- C49-TiSi2/InAlAs2 (110) interface: r2SCAN meta-GGA interfacial energy per unit area (γ_int) 0.55 J/m2
- ScH2/Si (110) interface: r2SCAN with HSE06 band edges (remark: this method failed its lab check) Schottky barrier Φn 0.45 eV, Schottky barrier Φp 0.67 eV
- trigonal Rb2PtC2 (10-10)/trigonal BaMg2P2 (0001) stack: r2SCAN+rVV10 W_sep 0.27 J/m2, shortest nearest-neighbour distance across the interface 2.95 Å, interface dipole potential -1.61 eV
- tetragonal ZnSnAs2 (101) with a hexagonal Si3N4 (11-20) overlayer: r2SCAN+rVV10 with HSE06 band edges valence band offset of Si3N4 with respect to ZnSnAs2 -0.94 eV, conduction band offset of Si3N4 with respect to ZnSnAs2 4.21 eV
- In0.8125Al0.125Ga0.0625P/InxAl1−xAs (x = 0.1875) heterojunction (substrate: InP(110)): HSE06+SOC conduction band offset of In0.1875Al0.8125As with respect to In0.8125Al0.125Ga0.0625P 0.431 eV, valence band offset of In0.8125Al0.125Ga0.0625P with respect to In0.1875Al0.8125As -0.146 eV, calculated energy gap of In0.8125Al0.125Ga0.0625P 1.500 eV, calculated energy gap of In0.1875Al0.8125As 1.784 eV
- ZnS0.625Se0.125Te0.25/ZnxMg1−xS (x = 0.1875) heterojunction (substrate: GaAs(001)): HSE06+SOC conduction band offset of Zn0.1875Mg0.8125S with respect to ZnS0.625Se0.125Te0.25 0.349 eV, valence band offset of ZnS0.625Se0.125Te0.25 with respect to Zn0.1875Mg0.8125S 1.618 eV, calculated energy gap of ZnS0.625Se0.125Te0.25 2.192 eV, calculated energy gap of Zn0.1875Mg0.8125S 4.159 eV
- amorphous B0.8Ca0.2O1.4/4H-SiC interface: dielectric-dependent PBE0 (remark: a learned potential made the glass) calculated energy gap of the insulator 8.626 eV
- amorphous Ti0.6Ga0.4O1.31N0.33/GaN interface: r2SCAN with hybrid band edges (remark: a learned potential made the glass) valence-edge offset (barrier for holes) 0.147 eV
- largely disordered Cd3Ti on amorphous HfSiO4 with 4.5 O/nm² between them: r2SCAN meta-GGA (remark: a learned potential made the glass; this method failed its lab check) eWF 4.397 eV
- monolayer WS2 on Y(0001): r2SCAN+rVV10 with HSE06 band edges (remark: this method failed a lab check: a barrier's change between two contacts, against spectra) Schottky barrier Φn 0.521 eV, Schottky barrier Φp 1.545 eV
- C2/m CuAl(001) on Amm2 KNbO3(010): r2SCAN+rVV10 (remark: this method failed a lab check: work of separation) W_sep 1.54 J/m2
- rhombohedral Bi2Se3 (0001) with a rhombohedral CdCN2 (01-12) overlayer: r2SCAN+rVV10 with HSE06 band edges valence band offset of CdCN2 with respect to Bi2Se3 0.44 eV
- rhombohedral Pd20Te7 (01-12)/orthorhombic TiGe2 (111) stack: r2SCAN+rVV10 W_sep 2.52 J/m2, shortest nearest-neighbour distance across the interface 2.41 Å, contact potential Vc 0.27 eV
- Sb_Si substitutional impurity at the MoSi2(110)∥Si(001) interface, 1.12×10¹⁴ per cm²: r2SCAN meta-GGA (remark: an idealized interface; this method failed its lab check) n-type Schottky barrier height 0.50 eV, hole barrier height 0.28 eV
- tetragonal TiAl3 (112) contact to orthorhombic AlInN2 (010) [wurtzite (10-10)]: r2SCAN+rVV10 with HSE06 band edges (remark: this method failed a lab check: a barrier's change between two metals on one substrate) Schottky barrier Φn 0.34 eV, Schottky barrier Φp 2.17 eV
- TiNi2Ga on diamond(001): r2SCAN with HSE06 band edges (remark: this method failed its lab check) Schottky barrier Φn 4.00 eV, Schottky barrier Φp 1.29 eV
- rhombohedral KYS2 (10-14)/tetragonal MgSiAs2 (001) stack: r2SCAN+rVV10 W_sep 0.76 J/m2, shortest nearest-neighbour distance across the interface 2.28 Å, interface dipole potential -1.47 eV
- BaGe/3C-SiC (100) interface: r2SCAN with HSE06 band edges (remark: this method failed its lab check) Schottky barrier Φn 0.20 eV, Schottky barrier Φp 2.02 eV
- Mn3Al on amorphous ZrO2: r2SCAN with HSE06 band edges (remark: a learned potential made the glass; doubtful) Schottky barrier Φp 3.985 eV
- amorphous Al0.7Si0.3O1.65/InP interface: dielectric-dependent PBE0 (remark: a learned potential made the glass; this method failed its lab check) calculated energy gap of the insulator 7.867 eV
- β-(AlxGa1−x)2O3 (x = 0.25)/β-(AlxIn1−x)2O3 (x = 0.75) heterojunction (substrate: β-AlGaO3(001)): a dielectric-dependent hybrid+SOC (remark: this method failed a lab check: barrier for holes) valence band offset of β-Al0.5Ga1.5O3 with respect to β-Al1.5In0.5O3 0.195 eV
- amorphous Sc0.7Mg0.3O1.35 on monolayer WS2: r2SCAN with hybrid band edges (remark: a learned potential made the glass; this method failed its lab check) conduction-edge offset (barrier for electrons) 2.591 eV, valence-edge offset (barrier for holes) 1.164 eV
- hexagonal WN (0001) contact to monoclinic B4C (010): r2SCAN+rVV10 with HSE06 band edges (remark: this method failed a lab check: a barrier's change between two metals on one substrate) Schottky barrier Φn 2.20 eV, Schottky barrier Φp 1.59 eV
- Bi(0001) on ZnWO4(010) (wolframite structure): r2SCAN+rVV10 metal–substrate distance 2.67 Å
- cubic InP (110) with a cubic GaAs (110) overlayer: HSE06 hybrid DFT (remark: this method missed its lab check) conduction band offset of GaAs with respect to InP 0.29 eV; vs lab value: the interface of InP with GaAs: conduction band offset = 0.43 eV (in size)
- crystalline Nb3MoN4 on amorphous HfO2: r2SCAN meta-GGA (remark: a learned potential made the glass) work function of the separated electrode 3.060 eV, unrelaxed W_sep 2.284 J/m2
- Zn0.8125Cd0.1875S0.25Se0.75/Si0.125Ge0.875 on GaAs(110): HSE06+SOC valence band offset of Zn0.8125Cd0.1875S0.25Se0.75 with respect to Si0.125Ge0.875 -1.543 eV, calculated energy gap of Zn0.8125Cd0.1875S0.25Se0.75 2.239 eV, calculated energy gap of Si0.125Ge0.875 0.764 eV
- P63/mmc WSe2(0001) on P21/c As2Se3(010): r2SCAN+rVV10 with HSE06 band edges valence band offset of WSe2 with respect to As2Se3 0.49 eV, conduction band offset of WSe2 with respect to As2Se3 -0.06 eV
- trigonal Si3N4 (10-10)/hexagonal Co (10-11) stack, which rearranged: r2SCAN+rVV10 (remark: this method missed its lab check) bulk-crystal DC dielectric constant of the film material in the thickness direction 7.84, clamped-ion bulk permittivity of the film material in the film thickness direction 4.07
- P63/mmc Tm(0001) on Cmc21 HfGeTe4(010): r2SCAN+rVV10 (remark: this method failed a lab check: work of separation) W_sep 1.93 J/m2
- tetragonal LaOBr (001)/face-centered cubic Ag (100) stack: r2SCAN+rVV10 (remark: carriers leaked into the film; this method missed its lab check) film ε∞,zz (z along the surface normal) 4.27
- RhO2/AlN (000-1) interface: r2SCAN with HSE06 band edges (remark: this method failed its lab check) Schottky barrier Φn 2.94 eV, Schottky barrier Φp 2.67 eV